Calculated properties

- NiPt₃GeSi₃ in No. 6, P = 2.5 GPa: r2SCAN+SOC D(E) averaged from about 0.2 eV below to about 0.2 eV above EF 0.259 states/eV per atom
- AuAlNI in R3m: r2SCAN+D3(BJ) D(E) averaged from about 0.2 eV below to about 0.2 eV above EF 0.284 states/eV per atom, Fermi-surface average of vF 7.301 10⁵ m/s
- Sn₂SiC in No. 160, P = 4 GPa: DFT-LDA D(E) averaged from about 0.2 eV below to about 0.2 eV above EF 0.362 states/eV per atom, Fermi-surface average of vF 8.103 10⁵ m/s
- VNiAs₂ in No. 31: LDA (VWN) D(E) averaged from about 0.2 eV below to about 0.2 eV above EF 0.923 states/eV per atom, maximum spin magnetic moment on a single atom 0.001 μ_B